Calculated properties

Within PBE+D3(BJ)+SOC, a thin film exposing the (0001) face of Bi (bismuth) (about 8 Å thick, with In for the outermost Bi) is found to have an electron work function of 3.8 eV.